Q: What does r2SCAN meta-GGA give for diffusion of Ni-site Ge via Ni vacancies in MnP-type NiSi (path: the lowest for long-range travel along one line) (remark: not checked against measurements)?
A: The migration energy barrier is 2.31 eV.

Q: What does r²SCAN with HSE06 band edges give for Ce substituting for Si (CeSi) in β-Si3N4 in P6_3/m, #176 (remark: less sure for a partly filled d or f shell; the host's gap may be too narrow; not checked against measurements)?
A: The (−/0) thermodynamic transition level above the valence band edge is 3.35 eV and the (−/0) thermodynamic transition level below the conduction band edge is 2.42 eV.